First-principles data

r²SCAN on r²SCAN+rVV10 geometries gives a surface Zr atom (bonded to 6 O, and to N of the adsorbate; 1.1 Å below the adsorbate-free surface's top heavy atom) beside intact adsorbed Hf(NMe2)4 on hydroxylated monoclinic ZrO2(-111), with 4.5 bridging OH per nm² (coverage 0.75 per nm²) (remark: a bond of the surface opens) a Zr Bader charge (ground state) of 2.66 e and a Zr Bader charge (core-hole state, incl. hole charge) of 2.66 e.